Computed values

- α-cristobalite SiO2(101) with 4.9 single silanols per nm², reaction O-Ru(C5H5)* + H2O → O-Ru(OH)* + CpH (co-reactant's ligand exchange; following O-H* + RuCp2 → O-Ru(C5H5)* + CpH; the grafted Ru is bonded to one O and one OH of the surface), 1.63 nm² cell: transition-state theory on rev-vdW-DF2//r2SCAN+rVV10 (remark: r2SCAN+rVV10 missed its lab check on barriers; a lower path may exist; a spin crossing wasn't calculated; the products lie above the transition state) log10 of the rate coefficient in s⁻¹ for crossing the barrier out of the adsorbed state at 400 °C 4.3
- Si0.5Ge0.5(100) (2×1) reconstruction with one H on each atom of the dimers, etch step (*Ge)2Ge(OH)2 + H2O(g) + H2O(g) → (*Ge)Ge(OH)3 + *GeH + H2O(g) (H2O breaking the Ge-Ge back bond, with a second H2O as the proton's relay; once the site has reacted with 1 H2O), 1.22 nm² cell: transition-state theory on HSE06-D3(BJ)//r2SCAN+rVV10 (remark: r2SCAN+rVV10 missed its lab check on barriers; a lower path may exist; one random arrangement of the alloy) log10 of the unimolecular rate constant in s⁻¹ at 25 °C, adsorbed state to transition state -25.9, log10 of the unimolecular rate constant in s⁻¹ at 250 °C, adsorbed state to transition state -9.6, log10 of the unimolecular rate constant in s⁻¹ at 600 °C, adsorbed state to transition state -0.9
- clean Si(001)-2×1 with −1.5% in-plane biaxial strain, reaction SiH4(g) → SiH3* + H* (dissociative adsorption) at the two atoms of one dimer (bare Si and bare Si), 2.29 nm² cell: transition-state theory on HSE06-D3(BJ)//r2SCAN+rVV10 (remark: r2SCAN+rVV10 missed its lab check on barriers) log10 of the rate coefficient in s⁻¹ for crossing the barrier out of the adsorbed state at 800 °C 10.6, log10 of the rate coefficient in s⁻¹ for crossing the barrier out of the adsorbed state at 1000 °C 10.8